Computed values

RuTeSe (Pmn2₁, No. 31) / GGA-PBEsol / heat of formation: -0.38 eV/atom
InGaSe3 (R-3c) / SevenNet-l3i5 (machine-learned potential) / heat of formation: -0.31 eV/atom
CdMgSe₂ (P-6m2, No. 187) / rev-vdW-DF2 / heat of formation: -0.66 eV/atom
AuScZn₂ (Fm-3m, No. 225) / r²SCAN / heat of formation: -0.49 eV/atom
HfSnS₄ (I-4, No. 82) / MACE-MPA-0 (machine-learned potential) / heat of formation: -0.76 eV/atom
SbAl₂PAs₂ (Cm, No. 8) / GGA-PBE / heat of formation: -0.17 eV/atom
Hf₆ZrC₇ (R-3m, No. 166) / SevenNet-0 (machine-learned potential) / heat of formation: -0.98 eV/atom
SnSi7C8 (Pm) / GGA-PBEsol (remark: doubtful: it includes the strain energy of another functional's geometry) / heat of formation: -0.08 eV/atom
Ti2TaRh6Pt3 (Pmm2) / DFT-LDA / heat of formation: -0.76 eV/atom
ZrWTe₈ (P422, No. 89) / r²SCAN (remark: doubtful: it includes the strain energy of another functional's geometry) / heat of formation: -0.29 eV/atom
GaNbS₂Se₂ (Pm, No. 6) / PBE+D3(BJ) / heat of formation: -0.68 eV/atom
InAlPAs (Pmm2, No. 25) / PBEsol+D3(BJ) (remark: doubtful: it includes the strain energy of another functional's geometry) / heat of formation: -0.28 eV/atom
GaAl₆Sb₇ (I-4m2, No. 119) / GGA-PBE / heat of formation: -0.19 eV/atom
VMoC₂ (R-3m, No. 166) / RPBE (remark: doubtful: it includes the strain energy of another functional's geometry) / heat of formation: -0.18 eV/atom
Cu₂In₅ (I4/mmm, No. 139) / PBE+D3(BJ) (remark: doubtful: it includes the strain energy of another functional's geometry) / heat of formation: 0.11 eV/atom
CrMoN₂ (P3m1, No. 156) / GGA-PBE (remark: doubtful: it includes the strain energy of another functional's geometry) / heat of formation: -0.36 eV/atom